Computed values

Lu1 Nb1 Se6 (Pm, monoclinic), at p = 1 GPa / PBE+D3(BJ) / density of states within about 0.2 eV of the Fermi level: 0.247 states/eV per atom
VMnAs (P4/nmm), +2.25% biaxial strain in the (100) plane, other dimensions held / DFT-PBEsol / density of states within about 0.2 eV of the Fermi level: 1.050 states/eV per atom / spin polarisation near the Fermi level: 0.92 % / largest spin moment on one atom: 2.756 μB / energy relative to the unstrained cell: 8.605 meV/atom / mean in-plane stress, positive in tension: 4.791 GPa